{"formula": "IrLa2Ba", "sg": "R3m", "xc": "vdW-DF-cx", "volume per atom [Å3/atom]": 36.1}